Simulation summary

When a neutral O vacancy in Al5Ge2O4(AsO4)5 [P1] (O-rich) is calculated with DFT-r2SCAN, the formation energy is 2.0 eV.